{"compound": "Rb2Sn2O3", "space_group": "R-3m, #166", "method": "HSE06, of the electrons alone, at long wavelengths", "birefringence": 0.123, "refractive index": 2.040}
{"compound": "Sr4CaO(O2)4", "space_group": "I4/mmm, #139", "method": "HSE06, of the electrons alone, at long wavelengths", "birefringence": 0.068, "refractive index": 1.747}
{"compound": "RbPb2Br5", "space_group": "I4/mcm, #140", "method": "r2SCAN, of the electrons alone, at long wavelengths", "birefringence": 0.260, "refractive index": 2.132}
{"compound": "α-HfNI", "method": "r2SCAN, of the electrons alone", "birefringence": 0.482, "refractive index": 2.357}
{"compound": "K3BeF5", "space_group": "I4/mcm, #140", "method": "r2SCAN, of the electrons alone, at long wavelengths", "birefringence": 0.001, "refractive index": 1.403}
{"compound": "rock-salt PbSe", "space_group": "Fm-3m", "method": "r2SCAN, of the electrons alone, at long wavelengths", "birefringence": 0.000, "refractive index": 4.194, "lab value": "refractive index 4.65 (at 1240 nm)"}
{"compound": "ThCu2P2", "space_group": "P-3m1, #164", "method": "r2SCAN, of the electrons alone, at long wavelengths", "birefringence": 0.328, "refractive index": 4.601}
{"compound": "Ca(ClO2)2", "space_group": "Ccce, #68", "method": "r2SCAN, of the electrons alone, at long wavelengths", "birefringence": 0.090, "refractive index": 1.750}